| compound | case | theory | remark | result |
|---|---|---|---|---|
| monoclinic Ga2O3 | vacancy–H complex (V_O–H_i), 3-fold Ga-coordinated O site, mean distance 1.91 Å, total magnetic moment 0 μB for q = +3 and 1 μB for q = +2, metastable configuration for q = +3 | HSE06 | it has rearranged away from the named sites; one charge is never the lowest (negative U); the pair isn't bound at some charges | E(+3/+2) - E_VBM 2.29 eV; E_CBM - E(+3/+2) 1.92 eV |
| substitutional nitrogen impurity (N_O) in low-density (4.75 g cm⁻³) amorphous InGaZnO4 | where the host O atom was bonded to Ga at 1.84 and 2.02 Å, to In at 2.25 Å and to Zn at 2.35 Å | r²SCAN | a learned potential made the glass; not checked against measurements, and a related check on crystals missed; one site in one model | E(+1/−1) - E_VBM 0.72 eV |